First-principles data

Crystal	Space group	Method	Remark	Result
Sr2BiCu3O6	P4/mmm, No. 123	DFT-r2SCAN	-	computed least direct gap slope with log volume -5.53 eV; log moment slope with log volume 0.21; hydrostatic bulk modulus 115 GPa
C4H4Mn3O10P2	P-1, No. 2	r²SCAN+U+rVV10	-	computed least direct gap slope with log volume 2.71 eV; log moment slope with log volume 0.03; hydrostatic bulk modulus 43.2 GPa
Dy(H2PO2)3	C2/m, No. 12	r²SCAN+rVV10	4f levels left out	computed least direct gap slope with log volume 3.06 eV; hydrostatic bulk modulus 15.5 GPa
CsFe2P5O16	Pc, No. 7	r²SCAN+U	-	computed least direct gap slope with log volume -2.63 eV; log moment slope with log volume 0.00; hydrostatic bulk modulus 49.7 GPa
C3H3F3LiNO3S	P21/c, No. 14	r²SCAN+rVV10	-	computed least direct gap slope with log volume -1.93 eV; hydrostatic bulk modulus 12.7 GPa
La3TaO7	Cmmm, No. 65	DFT-r2SCAN	-	computed least direct gap slope with log volume -0.62 eV; hydrostatic bulk modulus 142 GPa
BaFe2Nb2(PO4)6	R3	r²SCAN+U	-	computed least direct gap slope with log volume -0.55 eV; log moment slope with log volume -0.02; hydrostatic bulk modulus 55.8 GPa
BZBP (Ba3ZnB5O10(PO4))	Pmn21, No. 31	DFT-r2SCAN	-	computed least direct gap slope with log volume -5.49 eV; hydrostatic bulk modulus 80.3 GPa